Au2PdSn (R3m) / PET-OMAD-S (machine-learned potential) (remark: without LO-TO splitting) / highest Γ-point phonon frequency: 181 1/cm
Pd3Pt4Si (I4/mmm), +1.12% shear, axes [110] and [001] / r2SCAN meta-GGA (remark: without LO-TO splitting) / highest Γ-point phonon frequency: 251 1/cm
AuAgO2 (Pmmm) / DFT (PBEsol) (remark: without LO-TO splitting) / highest Γ-point phonon frequency: 553 1/cm
In2CO (I-42d) / SevenNet-0 (machine-learned potential) (remark: without LO-TO splitting) / highest Γ-point phonon frequency: 609 1/cm
full-Heusler Co2FeGe, -1.2% [110] uniaxial strain / HSE06 hybrid DFT (remark: without LO-TO splitting) / highest Γ-point phonon frequency: 260 1/cm
In2CuAgSe4 (I-4), at 4 GPa / HSE06 hybrid DFT (remark: without LO-TO splitting) / highest Γ-point phonon frequency: 234 1/cm
SrBa2B2O6 (R-3m) / PET-OMAD-S (machine-learned potential) (remark: without LO-TO splitting) / highest Γ-point phonon frequency: 1199 1/cm
CsCl-type RuV / DFT (PBEsol) (remark: doubtful; without LO-TO splitting) / highest Γ-point phonon frequency: 91 1/cm